{"compound": "SrNb₃O₆", "space_group": "P6₃/mcm, no. 193", "method": "r²SCAN", "volume [Å³ per atom]": 14.1}
{"compound": "W₂Ni₃Si", "space_group": "R3̄m, no. 166", "method": "GGA-PBE", "bulk modulus [GPa]": 270}
{"compound": "Cd4SiSe6", "space_group": "Cc", "lab value": "band gap = 1.74 eV (single crystal, direct, photocurrent quantum yield spectra), density = 5.571 g/cm³ (α, monoclinic, X-ray density, X-ray diffraction)", "method": "r²SCANh", "calculated least direct gap [eV]": 1.89, "density [g/cm³]": 5.41, "energy above competing phases [meV/atom]": -4}
{"compound": "EuSiN₂", "space_group": "P2₁/c, no. 14", "method": "GGA-PBE", "density [g/cm³]": 6.30, "cohesive energy [eV/atom]": 5.41}
{"compound": "Mn₂VO₅", "space_group": "Cc, no. 9", "method": "r²SCAN+U", "lead of parallel spins over the best other order [meV per magnetic atom]": 25.9}
{"compound": "LiSrSb", "space_group": "Pnma, no. 62", "method": "HSEsol", "calculated band gap [eV]": 1.12}
{"compound": "ordered MgSe₀.₅S₀.₅", "space_group": "R3̄m, no. 166", "method": "an optimally tuned hybrid (PBE-based)", "tuned share of exact exchange at short range [%]": 37.1, "spread of the Wannier function that it's tuned on [Å²]": 2.26}
{"compound": "TaSBr₃", "space_group": "P1̄, no. 2", "method": "HSE", "calculated least direct gap [eV]": 2.62}